Calculated properties

a-Hf0.76Al0.14Si0.05Zr0.05O1.11N0.547 by r2SCAN+rVV10 (remark: a learned potential made the glass) -> vibrational specific heat (harmonic, T = 500 K) 0.341 J/(g K), vibrational specific heat (harmonic, T = 600 K) 0.354 J/(g K)
amorphous 26.7Li2O–26Al2O3–47.3SiO2 (mol%) by r2SCAN meta-GGA (remark: a learned potential made the glass) -> static relative permittivity 7.525
a-Si66H34 (mass density 2.067 g cm⁻³) by r2SCAN+rVV10 (remark: a learned potential made the glass) -> vibrational specific heat (harmonic, T = 100 K) 0.321 J/(g K), vibrational specific heat (harmonic, T = 150 K) 0.499 J/(g K), vibrational specific heat (harmonic, T = 200 K) 0.649 J/(g K), vibrational specific heat (harmonic, T = 250 K) 0.766 J/(g K), vibrational specific heat (harmonic, T = 300 K) 0.854 J/(g K), vibrational specific heat (harmonic, T = 400 K) 0.969 J/(g K)
amorphous Sn78Si22 oxide by r2SCAN+rVV10 (remark: a learned potential made the glass) -> optical relative permittivity ε_opt 3.73, static relative permittivity 11.9
Cu66Si34 metallic glass by r2SCAN meta-GGA (remark: a learned potential made the glass; some cells are partly ordered; this method failed its lab check) -> κ_tot(300 K) 6.61 W/m-K, κel(300 K) 6.04 W/m-K, phonon contribution to the thermal conductivity at 300 K 0.57 W/m-K
a-C95Si5 (mass density 2.289 g cm⁻³) by r2SCAN+rVV10 (remark: a learned potential made the glass) -> pressure (p) 2.8 GPa
amorphous 77.1SiO2–11.7P2O5–11.2SrO (mol%) by r2SCAN+rVV10 (remark: a learned potential made the glass; the cells have voids) -> mean Z*_O -1.60 e, mean Z*_P 3.39 e, mean Z*_Si 3.24 e, mean Z*_Sr 2.46 e
a-Si36.36O45.45N18.18, hydrogen at the nitrogen position, mean across sites, Fermi energy at the valence band edge, with molecular H2 and molecular N2 as reference states by r2SCAN meta-GGA (remark: the same calculation in HSE06 failed its lab check in oxides; a learned potential made the glass; a lower structure may be missing) -> E_form for charge state +2 1.13 eV, E_form for charge state +1 2.48 eV, E_form for charge state 0 3.51 eV, E_form for charge state -1 7.04 eV
amorphous 77HfO2–12TiO2–11SiO2 (mol%) by r2SCAN+rVV10 (remark: a learned potential made the glass) -> vibrational specific heat (harmonic, T = 500 K) 0.368 J/(g K), vibrational specific heat (harmonic, T = 600 K) 0.382 J/(g K)
amorphous Sb15Si14Se71 by r2SCAN+rVV10 (remark: a learned potential made the glass) -> material density 4.252 g/cm³, elastic modulus 14.764 GPa, mean coordination number ⟨r⟩ 2.473, mean bond distance 2.433 Å, per-atom formation energy -0.220 eV atom⁻¹
a-Si50N39H11 (mass density 2.552 g cm⁻³) by r2SCAN+rVV10 (remark: a learned potential made the glass) -> Cahill–Pohl κ_min at 300 K 1.4 W/m-K, κ_min (Cahill-Pohl, high-T limit) 1.9 W/m-K, longitudinal elastic wave speed 8.70 km/s, transverse acoustic velocity 5.10 km/s
a-La0.4Si0.37Y0.17Ti0.06O1.025N0.46 by r2SCAN meta-GGA (remark: a learned potential made the glass) -> ΔE_form -2.797 eV atom⁻¹